formula & space group & theory & remark & electronic DOS in a window of about ±0.2 eV centered on the Fermi energy [states/eV per atom] \\
\hline
Pd$_{5}$AuIn$_{2}$ & I4/mmm, tetragonal & r²SCAN+SOC & doubtful: the average over energy may be far from the value at the Fermi level itself, and can even change the other way & 0.430 \\